Simulation summary

crystal & symmetry & system & theory & remark & result \\
\hline
bare monoclinic WO3(001) & - & reaction H2 → H* + H* (dissociative adsorption), 1.08 nm² cell & HSE06-D3(BJ)//r²SCAN+rVV10 & not checked against measurements & adsorption energy before reaction (negative if bound) -0.18 eV; reaction energy (from the separated reactants to the product) 1.04 eV \\
beta-Si3N4 & P6_3/m, hexagonal & iron interstitial, neutral, 2 unpaired electrons, 1e20 defects/cm³, averaged over directions & PBEsol (partly with r²SCAN force constants) + T-matrix and Boltzmann transport & the same calculation in r2SCAN missed its lab check; leaves out scattering by the defect's spin or reorientation; may not be converged in the phonon mesh; this method makes the pure crystal's conductivity far too high; rough, as an atom is too loosely held to be harmonic & lattice thermal conductivity at 200 K 134 W/(m K); lattice thermal conductivity at 400 K 73.7 W/(m K); lattice thermal conductivity at 600 K 50.2 W/(m K) \\
tetragonal Nb4N3 & I4/mmm, tetragonal & Ni_i diffusion & r²SCAN & - & Bader charge of Ni (in the lowest state) -1.21 e; magnetic moment of Ni (in the lowest state) 0 μB; relaxation volume (in the lowest state) 10.2 Å³; shortest Ni-Nb distance (in the lowest state) 2.27 Å \\
hexagonal V2AlC & P6_3/mmc, hexagonal & vacancy-assisted hafnium migration, on Al's site, paired with a vacancy of Al & r²SCAN & this method missed its lab check; diffusion in real samples may be far faster & activation energy of diffusion with equilibrium vacancies (against bulk Al) 3.97 eV \\
Si–Ge bond cleavage in SiH2F-GeH3 (a cluster model of SiGe) by F⁻ in aqueous solution & - & 3 further explicit waters, etchant at 1 mol/L, associative path & ωB97M-V/SMD//B3LYP-D4 & this method missed its lab check; ωB97M-V's barriers for Ge and SiGe are far above those from measured etch rates & gas-phase electronic part of the Gibbs energy barrier at 25 °C 33.0 kJ/mol; continuum solvation part of the Gibbs energy barrier at 25 °C 12.2 kJ/mol; zero-point part of the Gibbs energy barrier at 25 °C -8.1 kJ/mol; thermal enthalpy part of the Gibbs energy barrier at 25 °C 0.7 kJ/mol; entropic (-TΔS) part of the Gibbs energy barrier at 25 °C -3.6 kJ/mol \\
amorphous InGaZnO4 surface model (OH coverage = 6.9 nm⁻²) & - & band of the Si-O stretch of O bonded to Ga and Si (mixed with the Ga-O stretch of O bonded to Ga and Si; one mode per cell) at the reacting site before the step O-H* + O-SiMe2(NMe2)* → (O)2SiMe2* + HNMe2 (earlier: SiMe2(NMe2)2 binds at O-H and loses NMe2 as HNMe2), 1.2 nm² cell & PBEsol & not checked against measurements; one small patch, and a learned potential made the glass; rough, from few k-points & infrared intensity (per cell, summed over both in-plane directions) 670 km/mol \\
α-cristobalite SiO2(101) surface with 4.9 single silanol groups/nm² & - & reaction O-Zr(NEtMe)3* + NH2 → O-Zr(NEtMe)2(NMeCHMe)* + NH3 (hydrogen abstraction by a radical; following O-H* + Zr(NEtMe)4 → O-Zr(NEtMe)3* + HNEtMe; the grafted Zr is bonded to one O and one OH of the surface), 1.63 nm² cell & r²SCAN+rVV10 & not checked against measurements; depends by tenths of an eV on whether the radical is hydrogen-bonded; depends on whether the radical takes a hydrogen bond; the saddle may be that of another motion & activation barrier (from the adsorbed state) 0.00 eV; transition-state energy (relative to the separated reactants) -0.16 eV; reverse barrier (from the adsorbed products) 0.84 eV; overall barrier (largest rise from any state to a later one, desorption included) 0.22 eV \\
amorphous In-Ga-Zn oxide (In:Ga:Zn = 2:1:3) & - & O atom (bonded to 1 In and 4 Zn; 2.98 Å from the defect) at an O vacancy with one H 2.6 Å away (charge -1; as H on metal; the missing O was bonded to 3 In and 1 Zn; the metals nearest to the vacant site are In at 1.8 Å, Zn at 2.3 Å, In at 2.3 Å, In at 2.6 Å and Zn at 2.8 Å) & HSE06 on r²SCAN geometries & such values missed their lab check; a learned potential made the glass; it may ionize in a larger cell; metals trap two of the electrons, and in HSE06 such forms are almost never as stable as charge +1 & quadrupole coupling C_Q of ¹⁷O -1.34 MHz \\
the aqueous half-reaction [TiOF(OH)3]²⁻ + H⁺ + e⁻ ⇌ [TiF(OH)4]²⁻ & - & - & r²SCAN-D4/SMD//B3LYP-D4 with no outer waters & the same calculation in ωB97M-V/SMD missed its lab check; the method's mean absolute error on like measurements is 0.26 V & standard reduction potential vs SHE -1.24 V \\
atomic O adsorbed on Ru(0001) precovered with 1.3 cod per nm² & - & 1.59 nm² cell, cod: 1,5-cyclooctadiene & rev-vdW-DF2 & this method missed its lab check on clean surfaces; the clean surface's cell may differ in width & change in adsorption energy from the clean surface (positive if weaker) 0.05 eV \\
orthorhombic TiSi2 & Fddd, orthorhombic & S on Si's site near Si on Ti's site, with a the shortest axis and c the longest & r²SCAN & - & relaxation volume (192-site supercell) 3.0 Å³; distance from the defect atom to the nearest Ti atom 2.41 Å; Bader charge of the S defect atom -1.10 e \\
surface step Si2H6* + Cl* → SiH3SiH2* + HCl* on the Si/Ti-terminated (0001) face of Ti5Si3 & - & - & optB88-vdW//rev-vdW-DF2 & the same calculation in rev-vdW-DF2 missed its lab check; the program warned about an electronic state; a much lower path may exist & activation barrier from the separately adsorbed reactants 3.25 eV \\
Pb2ZrTiO6 & R3m & interstitial Co & r²SCAN & this charge state isn't settled & Bader charge of the Co atom (defect charge -1) 0.21 e \\
HF-covered Si(111)-(2×2) adatom–rest-atom reconstruction (7.8 HF per nm², starting from the bare surface) & - & removal of one surface atom as SiF2(g), 1.53 nm² cell & RPBE//r²SCAN+rVV10 & not checked against measurements; a rebuilt layer, which a real surface needn't reach; an upper bound & removal energy (at the easiest site found, with any ligands taken from the surface) 0.83 eV \\
bixbyite In2O3 & Ia-3 & C on O's site, net spin 0 μB at charge +6 and 1 μB at charge +5 & DD-r²SCAN & it has rearranged away from the named sites; one charge is never the lowest (negative U); an unsure charge correction; from an extrapolated curve; such values missed their lab check & relaxation energy (charge +5, from the geometry of charge +6) 0.57 eV; Huang Rhys factor (charge +5, from the geometry of charge +6) 22 \\
enol form of acetylacetone adsorbed on the clean ZrN(100) surface & - & coverage 0.73 per nm², intact & r²SCAN+rVV10 & - & deformation energy of the surface 0.78 eV; deformation energy of the adsorbate 2.77 eV; interaction energy of the deformed adsorbate and surface -6.73 eV; nonlocal dispersion term of the adsorption energy -0.55 eV \\
one adsorbed Ag atom on an Zr(0001) substrate & - & - & PBEsol & - & distance to the nearest Zr atom (at its lowest site) 2.84 Å; height above the clean surface's outermost atom (at its lowest site) 2.08 Å; magnitude of its Hirshfeld spin moment (at its lowest site) 0.00 μB; energy in the hcp hollow less that in the fcc hollow 0.045 eV \\
heavily doped InGaZnO4 (R3m) in which 1.4×10²¹ cerium atoms per cm³ replace 11.1% of the zinc atoms & - & crystal with Ga and Zn in separate layers, periodic array of neutral dopants, at the undoped r2SCAN lattice, no spin-orbit coupling & HSE06 on r²SCAN geometries & not checked against measurements & computed mean energy of the majority-spin impurity band in the gap (above the valence band edge) 2.81 eV; computed bottom of the majority-spin impurity band in the gap (above the valence band edge) 2.80 eV; computed top of the majority-spin impurity band in the gap (above the valence band edge) 2.81 eV; filling of the majority-spin impurity band in the gap 100 %; share on Ce of the majority-spin impurity band in the gap 98 %; share on Ce's neighbors of the majority-spin impurity band in the gap 0.0 % \\
Sc-doped m-HfO2 (P21/c), 12.5 cat% Sc, with 3.12% compensating O vacancies & - & clamped to the polar phase's (001) plane at 0% biaxial strain, in its own lowest orientation, one quasi-random Hf28Sc4O62 cell & r²SCAN+rVV10 & - & effective coordination number of Sc 6.1; mean bond length of Sc 2.118 Å; effective coordination number of Hf 6.6; mean bond length of Hf 2.117 Å; effective coordination number of O 3.4; mean bond length of O 2.118 Å \\
bare W(110) & - & C atom (in CH3N; bonded to 3 H and N) of the adsorbed product of the step NMe2* → NMe* + CH3* (earlier: NMe2 is adsorbed alone), coverage 0.88 per nm² & r²SCAN ΔSCF on r²SCAN+rVV10 geometries & not checked against measurements; the product may have lower forms & core-level C 1s binding-energy shift (relative to C bonded to 3 H and N in gaseous HNMe2, after adding the adsorbate-free surface's work function) -1.26 eV; initial-state part of the C 1s shift (relative to C bonded to 3 H and N in gaseous HNMe2, after adding the adsorbate-free surface's work function) 1.35 eV; final-state (screening) part of the C 1s shift (relative to C bonded to 3 H and N in gaseous HNMe2, after adding the adsorbate-free surface's work function) -2.61 eV \\
missing arsenic atom near the interface of In0.5Al0.5As coherently grown on In0.5Ga0.5As(001) & - & 8.1 Å into the In0.5Al0.5As from interface 2, at a site bonded to 2 Al + 2 In & HSE06 & one site in one model; the defect moves or rebonds away from this site; includes a wider rearrangement of the stack; not converged with the cell's size; this method missed its lab check & effective correlation energy U (charge -2) -0.20 eV \\
monoclinic HfO2 & P2_1/c, monoclinic & tungsten–lutetium complex (W_Hf–Lu_Hf), charge -1, spin 1, about C1 symmetry, nucleus: Lu with 7 O at 2.15 to 2.35 Å, part of the defect, 3.3 Å from the atom with the most spin & r²SCAN on HSE06 geometries & the isotropic part lacks core polarization & isotropic ¹⁷⁵Lu hyperfine coupling a 11.3 MHz; axial ¹⁷⁵Lu hyperfine coupling b (A∥ = a + 2b) 0.54 MHz \\
a-In–Ga–Zn–O with cation ratio In:Ga:Zn = 3:2:1 & - & O atom (neighbours In at 2.06 Å (which has 6 O), In at 2.06 Å (6 O), In at 2.13 Å (6 O); 3.76 Å from the defect) at interstitial H (charge -1; as H on metal; nearest metals Ga at 1.5 Å, In at 2.3 Å, Ga at 3.4 Å, Ga at 3.7 Å and Zn at 3.8 Å) & r²SCAN ΔSCF & not checked against measurements; a learned potential made the glass; usually not the lowest form at this charge; includes a lasting rearrangement of the glass; without the cell's charged background, about 0.2 eV higher per unit of positive charge & core-level O 1s binding-energy shift (relative to its element's mean in the defect-free film) -0.87 eV \\
3C-SiC & F-43m, cubic & vacancy–nitrogen complex (V_Si–N_C), in its lowest form at each charge & r²SCAN & the spin is unsure; not checked against measurements & relaxation volume (charge -1, Fermi level at the valence band top) -0.3 Å³; relaxation volume (charge -1, Fermi level at the conduction band bottom) 0.2 Å³; slope of the formation energy with tensile biaxial strain in the (001) plane (charge -1, Fermi level at the valence band top) 6 meV/%; slope of the formation energy with tensile strain under uniaxial stress along [110] (charge -1, Fermi level at the valence band top, minimum over orientations) -29 meV/%; slope of the formation energy with tensile strain under uniaxial stress along [110] (charge -1, Fermi level at the valence band top, maximum over orientations) 35 meV/% \\
a-In–Ga–Zn–O with cation ratio In:Ga:Zn = 1:1:2 & - & O atom (neighbours Ga at 1.85 Å (which has 4 O), Zn at 1.99 Å (3 O), Zn at 2.07 Å (3 O), Zn at 2.10 Å (4 O); 2.45 Å from the defect) at an O vacancy (charge 0; the missing O was bonded to 1 Ga and 3 Zn; nearest metals Ga at 1.4 Å, Zn at 1.7 Å, Zn at 1.7 Å, Zn at 2.3 Å and Zn at 3.3 Å), 1 eV broadening, energy scale calibrated to ZnO's measured peak & LAK with a full core hole on r²SCAN geometries & such values missed their lab check; a learned potential made the glass & onset of the O K-edge absorption (where the cross-section reaches 0.25 Mb) 531.93 eV; centroid of the O K-edge absorption (over 528 to 548 eV) 538.60 eV; peak energy of the O K-edge absorption (the only peak) 534.6 eV \\
amorphous indium-zinc oxide (1:2 In:Zn) & - & Zn atom (bonded to 4 O; 3.31 Å from the defect) at an O vacancy (charge +2; the missing O was bonded to 2 In and 2 Zn; nearest metals Zn at 1.7 Å, In at 2.2 Å, In at 2.3 Å, Zn at 2.9 Å and Zn at 3.2 Å) & HSE06 on r²SCAN geometries & such values missed their lab check; a learned potential made the glass & quadrupole coupling C_Q of ⁶⁷Zn 25.7 MHz \\
zircon (ZrSiO4) & - & indium on the silicon site, in the growth that favours it most, with chemical potentials relative to the elements of -2.98 eV for In and -7.11 eV for Si & r²SCAN with HSE06 band edges & not converged with the cell's size; not checked against measurements & formation energy with Fermi level at valence band top (charge +3) 1.72 eV; formation energy with Fermi level at valence band top (charge +2) 2.03 eV; formation energy with Fermi level at valence band top (charge 0) 4.83 eV; formation energy with Fermi level at valence band top (charge -1) 5.78 eV; formation energy with Fermi level at valence band top (charge -2) 12.30 eV; formation energy with Fermi level at valence band top (charge -3) 17.37 eV \\
cubic diamond (C) & - & carbon–boron complex (C_i–B_C), charge 0, spin 1/2, about Cs symmetry, nucleus: B with 5 C at 1.54 to 1.89 Å, part of the defect, 1.54 Å from the atom with the most spin & HSE06 & in a test radical the isotropic part was over 25% off the all-electron value & isotropic ¹¹B hyperfine coupling a -16.5 MHz; axial ¹¹B hyperfine coupling b (A∥ = a + 2b) 2.15 MHz \\
the third transition state in the aqueous cleavage of the Si-Si bond of SiHF-Si on an edge of a ten-atom cage cut from silicon and capped with H, as on a (100) face (a cluster model of silicon) by NH2O⁻ & - & 3 further explicit waters, etchant at 1 mol/L, associative path; at this point: Si-Si breaks & ωB97M-V/SMD//B3LYP-D4 & - & Si-Si Wiberg bond order (bond to the leaving group) 0.55; intrinsic atomic orbital charge on the central Si 1.15 e; intrinsic atomic orbital charge on the leaving Si -0.19 e \\
isolated neutral Ta–Hg atom pair & - & lowest electronic state found, classical scattering by the repulsive part of the potential, Ta striking Hg at rest, by laboratory energy & scalar-relativistic r²SCAN & not checked against measurements & nuclear stopping cross section (at 190 eV) 537 eV Å²; nuclear stopping cross section (at 571 eV) 1060 eV Å²; nuclear stopping cross section (at 1902 eV) 2110 eV Å²; nuclear stopping cross section (at 5706 eV) 3730 eV Å² \\
the reaction CCHCHCHCC* → CCCHCHCC* + H* on Ir(100) & - & - & harmonic transition-state theory on RPBE//rev-vdW-DF2 & - & log10 of the forward rate constant in s⁻¹ (200 °C) 8.2; log10 of the forward rate constant in s⁻¹ (300 °C) 9.0; log10 of the forward rate constant in s⁻¹ (400 °C) 9.7; log10 of the backward rate constant in s⁻¹ (300 °C, per site at unit coverages) 5.6 \\
surface reaction SiHCl3* → SiCl3* + H* over CoSi(100) (Co/Si termination) at an iPr-amd coverage of 1.3 per nm² & - & 1.56 nm² cell, iPr-amd: N,N'-diisopropylacetamidinate & harmonic transition-state theory on RPBE//rev-vdW-DF2 & any barrier to entering the layer is left out; may be too fast, as any rise to the separated fragments isn't counted & log10 of the reaction probability per collision from the gas (300 °C, if the layer doesn't block it) -17.4 \\